First-principles data

1. CdZnSSe (P3m1, trigonal), (11-20) surface plane, slab thickness = 8.2 Å: MACE-MPA-0 (machine-learned potential) surface energy 0.2 J/m2
2. B20 nickel monosilicide (P2₁3, cubic), (001) surface plane, slab thickness = 8.9 Å: r2SCAN+rVV10 work function 4.9 eV [measured: NiSi (Pnma): work function 4.82 eV]
3. ScGeBi₃Te₇ (P3m1, trigonal), neutral vacant Bi site (site 2 of 3), calculated in a cell of 36 atoms: HSE06 hybrid DFT calculated widest gap near the Fermi level 0.895 eV, calculated gap between filled and empty levels 0.000 eV, net spin moment of the cell 1 μB, largest spin moment on one atom 0.168 μB
4. tantalum nitride, (10-10) surface slab, ≈8-Å-thick layer: DFT (PBE) calculated band gap 0.0 eV
5. NbAs2 (C2/m), (100) surface, 8.1 Å film: DFT (PBEsol) density of states within about 0.2 eV of the Fermi level 0.459 states/eV per atom
6. SnPtS₄ (P2/m, monoclinic): DFT-LDA hole mass (harmonic mean over directions) 0.455 m_e, shear modulus (Hill average) 35.13 GPa, Young's modulus (Hill average) 86.67 GPa, Poisson's ratio (Hill average) 0.234
7. Zr2CN (Pmmm), B substituting for N, under +3% of biaxial strain in the (100) plane ({110} on the underlying cubic axes), 1 in 8: DFT (PBE) (remark: doubtful: it includes the strain energy of another functional's geometry) substitution energy 2.7 eV
8. Te3Se5 (Pm-3m): DFT (PBEsol) density of states within about 0.4 eV of the Fermi level 0.545 states/eV per atom, highest zone-centre vibration of the computed cell 185.7 cm⁻¹